crystal & symmetry & system & functional & remark & volume [Å³ per atom] \\
\hline
Nb6InBi intermetallic & Pm-3 & - & rev-vdW-DF2 & - & 19.1 \\
ZrRh2Ag intermetallic & P4/mmm & - & HSE12s & - & 15.8 \\
MgSiF6 & Fm-3m & - & PBEsol+D3 & - & 12.5 \\
SrCuTeF & P4/nmm & - & r²SCAN+SOC & - & 20.7 \\
Pd3CuGa2 intermetallic & P4/mmm & - & DFT (PBEsol) & - & 13.8 \\
Li2BaMg2Ga2 intermetallic & R-3m & - & SOGGA & - & 23.4 \\
rubidium technetium fluoride (RbTcF6) & Fm-3m & biaxially strained by +1% in the (110) plane & PET-OMat-S (machine-learned potential) & - & 26.4 \\
CdBe2S2Se & Imm2 & uniaxial [100] strain of -0.8% & PET-OMAD-S (machine-learned potential) & - & 17.8 \\
CaAg5Mg intermetallic & I-4m2 & - & PET-OMAD-S (machine-learned potential) & - & 19.1 \\
barium rhodium antimonide (BaRh2Sb2) & I4/mmm & - & TM & - & 24.0 \\
InBN2 & I-42d & - & MS1 & - & 9.7 \\
magnesium iron fluoride (MgFeF6) & R-3 & biaxially strained by +0.8% in the (0001) plane & DFT (r2SCAN) & doubtful: two programs disagree under PBEsol & 12.2 \\